With PET-MAD-S 1.6 (machine-learned potential), we obtain for Cd3S2Te2Zn (space group P3m1) (at p = 4.5 GPa) (remark: without LO-TO splitting) a maximum zone-center phonon frequency (no LO-TO splitting) of 330 cm-1.
With HSE06 hybrid DFT, we obtain for Cd2SeTe (space group P3m1) a computed electronic band gap of 1.05 eV.
With PET-OMAD-S (machine-learned potential), we obtain for CGe2Si4Sn (space group Pm) (under biaxial strain of +1% in the (001) plane) a volume of 19.5 Å³ per atom.
Calculations on BeZnGe2As4 (space group I-42m) with r2SCAN meta-GGA yield a volume of 21.1 Å³ per atom.
With PET-OMAD-S (machine-learned potential), we obtain for YSn3As4 (space group Pm-3m) a Hill shear modulus of 27.03 GPa, a Hill-averaged Young's modulus of 71.99 GPa, a maximum zone-centre phonon frequency ω_max of the modelled cell of 197.9 cm-1, a mixing enthalpy with respect to Fm-3m SnAs and Fm-3m YAs of 74.78 meV atom⁻¹, a Voigt-Reuss-Hill Poisson ratio ν_VRH of 0.332 and a longitudinal wave velocity of the polycrystalline aggregate of 4.060 km/s.
With SCAN0, we obtain for Ti3N4 (titanium(IV) nitride) (space group R-3m) a computed minimum vertical band gap of 1.477 eV.
With vdW-DF3-opt1, we obtain for Br2IK (space group P6_3/mmc) a volume of 44.9 Å³ per atom.
With SCAN+rVV10, we obtain for Al2BIn2Sb5 (space group Imm2) an E_f of 0.04 eV atom⁻¹.